Simulation summary

Crystal & Case & Method & Remark & Result \\
\hline
gas-phase dissociative electron attachment e⁻ + Se(OMe) → Se + OCH3⁻ & - & B2GP-PLYP-D3(BJ)//ωB97X-D3(BJ) & not checked against measurements & thermochemical threshold at 0 K 0.86 eV \\
(110) face of germanium capped with hydrogen atoms & reaction SiCl2(g) + H* → SiHCl2* (insertion in a surface bond) at a surface Ge atom, 1.36 nm² cell & ωB97M-V//r2SCAN+rVV10 with a CCSD(T) cluster correction & not checked against measurements & adsorption energy of the reactant before it reacts (negative values mean binding) -0.42 eV; energy of reaction, from isolated reactants to product -2.00 eV \\
GaN (gallium mononitride) & Mg$_\text{Ga}$ & DFT-HSE06 & a further charge may be stable; not checked against measurements & highest thermodynamically stable charge state 0.00 e; minimum stable charge state -1 e \\
OH on P's site in free-standing monolayer phosphorene & - & dielectric-dependent range-separated hybrid r2SCAN & such values missed their lab check & (0/-) defect level above the top of the valence band 2.35 eV; (0/-) defect level below the bottom of the conduction band -0.20 eV; (0/-1) charge transition level relative to the vacuum level -3.41 eV \\